According to PBEsol, rock-salt NbC (Fm-3m) has a density of states within about 0.2 eV of the Fermi energy of 0.358 states/eV per atom and an average electron speed at the Fermi level of 8.208 10⁵ m/s. At the PBE level, intermetallic Sr2Pd2In (No. 15) (uniaxial strain ∥ [001]: -0.8%) shows a density of states within about 0.2 eV of the Fermi energy of 0.427 states/eV per atom, a total energy per atom referenced to zero strain of 0.274 meV atom⁻¹ and a uniaxial normal stress (compression negative) of -0.404 GPa. At the LAK level, GePb3C3Sn (No. 6) (under biaxial strain of -2% in the (100) plane) shows a density of states within about 0.2 eV of the Fermi energy of 0.162 states/eV per atom. At the WC level, GeSn7 (No. 215) shows a density of states within about 0.2 eV of the Fermi energy of 0.089 states/eV per atom. At the PBEsol level, S (Pm-3m) shows a density of states within about 0.2 eV of the Fermi energy of 0.445 states/eV per atom, a Hill-averaged shear modulus G_H of 18.99 GPa, a Young's modulus E in the Hill approximation of 53.53 GPa, a second-order elastic constant C11 of 150.5 GPa, a second-order elastic constant C12 of 72.87 GPa and a second-order elastic constant C44 of 11.25 GPa. In the lab, S (Fddd) shows a Young's modulus of 19.5 GPa. In the lab, S (amorphous, glassy) shows a shear modulus of 2.1 GPa (273 K). According to AM05, Si4C3Ge (No. 38) (uniaxial strain ∥ [010]: +0.8%) has a density of states within about 0.2 eV of the Fermi energy of 0.102 states/eV per atom. At the r2SCAN level, Cr3Si-type Nb3Pt shows a density of states within about 0.2 eV of the Fermi energy of 1.201 states/eV per atom. At the PBEsol level, Na2BaNBr (No. 123) shows a density of states within about 0.2 eV of the Fermi energy of 0.325 states/eV per atom. At the rSCAN level, ZrTiGe2Si2 (F222) shows a density of states within about 0.2 eV of the Fermi energy of 0.336 states/eV per atom. At the PBE level, NiFe (Fmmm) shows a density of states within about 0.2 eV of the Fermi energy of 0.835 states/eV per atom, a spin polarization near E_F of -59.38 % and a largest atomic spin magnetic moment of 2.666 μB. When Fe0.5Ni0.5 (alloy, Fm-3m) is measured, the ordered moment is 2.54 μB (single crystal, for Fe, 300 K, disordered, neutron scattering). At the r2SCAN+rVV10 level, ScAs2S4I (No. 123) shows a density of states within about 0.2 eV of the Fermi energy of 0.286 states/eV per atom. At the PBE level, intermetallic TaGa3 (No. 139) (under biaxial strain of +2% in the (001) plane, other dimensions fixed) shows a density of states within about 0.2 eV of the Fermi energy of 0.235 states/eV per atom, a total energy per atom referenced to zero strain of 12.19 meV atom⁻¹ and an average of the two in-plane principal stresses (tension taken as positive) of 5.599 GPa. According to TPSS, magnesium copper oxide (MgCuO2) (No. 187) has a density of states within about 0.2 eV of the Fermi energy of 0.460 states/eV per atom and an average electron speed at the Fermi level of 2.893 10⁵ m/s. According to r2SCAN, strontium rhodium oxide (Sr2RhO4) (No. 139) has a density of states within about 0.2 eV of the Fermi energy of 0.317 states/eV per atom, a spin polarization near E_F of -87.07 % and a largest atomic spin magnetic moment of 0.705 μB. At the WC level, TaMoCo3Ni3 (Pm) (-2.25% biaxial strain in the (001) plane) (remark: doubtful) shows a density of states within about 0.2 eV of the Fermi energy of 0.646 states/eV per atom. At the WC level, indium lithium oxide (InLiO) (No. 123) shows a density of states within about 0.2 eV of the Fermi energy of 0.158 states/eV per atom and an average electron speed at the Fermi level of 7.606 10⁵ m/s. According to PBEsol, Sb2AlAs3 (No. 119) has a density of states within about 0.2 eV of the Fermi energy of 0.307 states/eV per atom. At the r2SCAN level, tungsten molybdenum sulfide (WMoS6) (No. 38) (under biaxial strain of +3% in the (001) plane) shows a density of states within about 0.2 eV of the Fermi energy of 0.251 states/eV per atom. According to PBEsol, NiAs-type NiTe (P63/mmc) has a density of states within about 0.2 eV of the Fermi energy of 0.599 states/eV per atom and an average electron speed at the Fermi level of 4.936 10⁵ m/s. According to LDA, NbTiMoN3 (Amm2) (+0.8% biaxial strain in the (001) plane) has a density of states within about 0.2 eV of the Fermi energy of 0.119 states/eV per atom, a total energy per atom referenced to zero strain of 2.997 meV atom⁻¹ and an average of the two in-plane principal stresses (tension taken as positive) of 6.387 GPa. At the PBE level, titanium fluoride (TiF) (No. 131) (at p = 10 GPa) shows a density of states within about 0.2 eV of the Fermi energy of 0.968 states/eV per atom and an average electron speed at the Fermi level of 2.768 10⁵ m/s. At the LDA level, a two-dimensional crystal of HfSeTe shows a density of states within about 0.2 eV of the Fermi energy of 0.271 states/eV per atom. According to PBE, vanadium silicide (VSi) (No. 65) has a density of states within about 0.2 eV of the Fermi energy of 0.730 states/eV per atom. At the PBEsol level, intermetallic PtNiSn2 (No. 164) shows a density of states within about 0.2 eV of the Fermi energy of 0.458 states/eV per atom and an average electron speed at the Fermi level of 7.933 10⁵ m/s. According to revPBE, AlInNSb (No. 25) has a density of states within about 0.2 eV of the Fermi energy of 0.285 states/eV per atom and an average electron speed at the Fermi level of 7.692 10⁵ m/s. According to PBE, MgHg2BeO4 (Pmmm) (at 3 GPa) has a density of states within about 0.2 eV of the Fermi energy of 0.148 states/eV per atom. At the revPBE level, a two-dimensional crystal of zirconium rhenium oxide (ZrRe2O8) shows a density of states within about 0.2 eV of the Fermi energy of 0.412 states/eV per atom. According to SCAN, hafnium phosphide (HfP) (No. 194) has a density of states within about 0.2 eV of the Fermi energy of 0.445 states/eV per atom and an average electron speed at the Fermi level of 5.501 10⁵ m/s. At the PW91 level, intermetallic Fe7W (No. 229) (+0.75% [110]/[001] shear strain) shows a density of states within about 0.2 eV of the Fermi energy of 0.599 states/eV per atom, a spin polarization near E_F of -0.11 %, a largest atomic spin magnetic moment of 2.433 μB, a total energy per atom referenced to zero strain of 0.268 meV atom⁻¹ and a shear stress τ of 0.959 GPa. At the PBEsol level, Zn3PSb (Pmm2) (+2.4% biaxial strain in the (001) plane) shows a density of states within about 0.2 eV of the Fermi energy of 0.187 states/eV per atom and an average of the two in-plane principal stresses (tension taken as positive) of 2.053 GPa. According to r2SCAN, SiGe (No. 194) (remark: doubtful) has a density of states within about 0.2 eV of the Fermi energy of 0.324 states/eV per atom. At the PBEsol level, intermetallic Ru7Rh3 (No. 187) shows a density of states within about 0.2 eV of the Fermi energy of 0.975 states/eV per atom.